Simulation summary

DFT-PBEsol gives Be (space group P6_3/mmc) a lattice constant a of 2.255 Å, a lattice constant c of 3.568 Å, a density of 1.905 g/cm³, a mean distance to the nearest neighbour of 2.208 Å, a shortest distance from Be to its first shell of neighbours of 2.208 Å and a longest distance from Be to its first shell of neighbours of 2.255 Å. As measured, it has a = 2.27, c = 3.59 Å (hcp, 298 K) and a density of 1.84 g/cm³ (wire).

MACE-MPA-0 (machine-learned potential) gives Mo3Ag (space group Pm-3m) (remark: without LO-TO splitting) a top optical phonon of 201 cm-1.